First-principles data

NiGa3 in #136 | PBEsol+DMFT | highest long-lived on-site d-electron moment in the paramagnetic (PM) phase: 0.048 μ_B | max. instantaneous d moment: 0.968 μ_B | mass enhancement factor: 1.081
PdCo2NiGe2 in P3m1, (11-20) surface, 4.0 Å film | PBEsol+DMFT | highest long-lived on-site d-electron moment in the paramagnetic (PM) phase: 1.117 μ_B | max. instantaneous d moment: 1.674 μ_B | mass enhancement factor: 2.842
RuCo4AlSi4 in #38 | PBEsol+DMFT | highest long-lived on-site d-electron moment in the paramagnetic (PM) phase: 0.322 μ_B | max. instantaneous d moment: 1.381 μ_B | mass enhancement factor: 1.490
TiCo4Ni in F-43m | PBEsol+DMFT | highest long-lived on-site d-electron moment in the paramagnetic (PM) phase: 0.520 μ_B | max. instantaneous d moment: 1.617 μ_B | mass enhancement factor: 1.931
Hf2TiC2 in #12 | PBEsol+DMFT | highest long-lived on-site d-electron moment in the paramagnetic (PM) phase: 0.104 μ_B | max. instantaneous d moment: 1.536 μ_B | mass enhancement factor: 1.070
HfNbTi2O8 in Pmm2, neutral Ti vacancy (site 2 of 2), 24-atom cell | PBEsol+DMFT | highest long-lived on-site d-electron moment in the paramagnetic (PM) phase: 0.013 μ_B | max. instantaneous d moment: 1.199 μ_B
NbSn2S6 in #12, indium at the tin position, 1 out of 12 | PBEsol+DMFT | highest long-lived on-site d-electron moment in the paramagnetic (PM) phase: 0.201 μ_B | max. instantaneous d moment: 1.663 μ_B
D019 MoCo3, rhenium at the molybdenum position, 1 out of 6 | PBEsol+DMFT | highest long-lived on-site d-electron moment in the paramagnetic (PM) phase: 0.240 μ_B | max. instantaneous d moment: 1.765 μ_B
FeCu2In4 in Fmmm | PBEsol+DMFT | highest long-lived on-site d-electron moment in the paramagnetic (PM) phase: 1.693 μ_B | max. instantaneous d moment: 2.185 μ_B | mass enhancement factor: 3.829
L12 Fe3Ge | PBEsol+DMFT | highest long-lived on-site d-electron moment in the paramagnetic (PM) phase: 1.746 μ_B | max. instantaneous d moment: 2.308 μ_B
stannite-type copper cobalt tin selenide, germanium at the tin position, 1 out of 4 | PBEsol+DMFT | highest long-lived on-site d-electron moment in the paramagnetic (PM) phase: 2.830 μ_B | max. instantaneous d moment: 2.878 μ_B
PbMn2O6 in #162, vanadium at the manganese position, 1 out of 6 | PBEsol+DMFT (remark: not the ground state) | highest long-lived on-site d-electron moment in the paramagnetic (PM) phase: 2.835 μ_B | max. instantaneous d moment: 3.068 μ_B